Computed values

* BaPtAs in I41md: r2SCAN+rVV10 unscreened plasma energy of free electrons 3.09 eV, least unscreened plasma energy over polarisations 2.48 eV, lowest plasmon 12.54 eV, plasmonic quality −ε1/ε2 at 633 nm 0.15, sunlight absorbed by an opaque piece 56 %, daylight through a 10 nm film 46 %
* V2Fe2Co2GaAl in P-4m2, no. 115: DFT (r2SCAN) plasma frequency 3.39 eV, rms Fermi velocity 3.81 ×10⁵ m/s, resistivity times mean free path 17.5 ×10⁻¹⁶ Ω m², lowest plasma frequency 3.00 eV, highest plasma frequency 4.06 eV, resistivity times mean free path along best axis 12.6 ×10⁻¹⁶ Ω m²
* Na2Ni2ZrS4 in P-1: DFT (r2SCAN) nearest neighbours (Ni–S) 2.25 Å, nearest neighbours (Zr–S) 2.57 Å, nearest neighbours (Na–S) 2.88 Å
* RhBO3 in R-3c, no. 167: hybrid DFT (HSE06) calculated least direct gap 3.23 eV, calculated band gap with spin-orbit coupling 3.14 eV
* MgMn2(PO4)2F2 in P-1: r2SCAN+U energy above hull 55 meV/atom, density 3.43 g/cm³
* C15H16O2 in P2_1, no. 4: r2SCAN+rVV10 mean Bader charge (C) 0.13 e, mean Bader charge (H) 0.03 e, mean Bader charge (O) -1.20 e
* Ra3Yb4O9 in R32: DFT (r2SCAN) hole mass (in the ab plane) 6.6 m_e, hole mass (along c) 1.9 m_e
* SrSe2 in C2/c, no. 15: DFT (r2SCAN) r2SCAN gap without the coupling 0.85 eV
* K2Fe3(P2O7)2·2H2O in P2_1/c, no. 14: r2SCAN+U calculated least direct gap 3.23 eV
* VAs in I41md: hybrid DFT (HSE06) sizes of the largest moments within atomic spheres (V) 1.40 μB
* La8RuAg2 in C2/m, no. 12: DFT (r2SCAN) electrons per atom (filled shells, Ag 4d) 9.7, band centre from the Fermi level (filled shells, Ag 4d) -5.11 eV
* Rb2CeNpN4 in P2/m, no. 10: DFT (r2SCAN) sizes of spin moments (with spin-orbit coupling, Np) 0.98 μB